First-principles data

At the PBEsol ΔSCF on r²SCAN+rVV10 geometries level, a surface W atom (bonded to 10 W, and to O of the adsorbate; 0.1 Å above the adsorbate-free surface's top heavy atom; one of 2 alike) beside intact adsorbed acetylacetone (enol) on bare W(110) (coverage 0.88 per nm²) (remark: its lab check passed, but had no case like this) shows a core-level W 4f7/2 binding energy (from the Fermi level, calibrated to one measured line) of 31.41 eV and a core-level W 4f7/2 binding-energy shift (relative to the substrate's own line) of 0.02 eV.